Computed values

When Rh2CoPtAl4 in R-3m (-2% biaxial strain in the (0001) plane) is calculated with HSE06 (remark: doubtful), the mean atomic volume is 13 Å^3/atom. When ZrAgGa in P-62m, No. 189 is calculated with WC, the DOS within ~0.2 eV of EF is 0.363 states/eV per atom. We ran r²SCAN on InAl3AsSb3 in Amm2, No. 38 and found that its harmonic mean of the directional hole effective masses is 0.168 m_e and its optical transition energy (median) is 3.898 eV. We ran r²SCAN on Ir7Pb in Fm-3m, No. 225 and found that its mean atomic volume is 15 Å^3/atom.